Simulation summary

We ran HSE06+D3 on monoclinic AsCl₅ (space group C2/m, monoclinic) (under 1.5 GPa) (remark: doubtful) and found that its harmonic average of the effective mass of holes over crystal directions is 1.461 m_e. We ran r2SCAN+rVV10 on tetragonal CS₂ (space group P4₂/mnm, tetragonal) (remark: doubtful) and found that its harmonic average of the effective mass of holes over crystal directions is 1.183 m_e. We ran r2SCAN+rVV10 on rhombohedral C₄Cl₃CoO₄Pb (space group R3, rhombohedral) (remark: doubtful) and found that its harmonic average of the effective mass of holes over crystal directions is 8.800 m_e. When Ga4SiC4 (space group P63mc) (+1.5% biaxial strain in the (0001) plane) is calculated with DFT-PBEsol, the harmonic average of the effective mass of holes over crystal directions is 0.471 m_e and the average of the two in-plane principal stresses (tension taken as positive) is 6.277 GPa.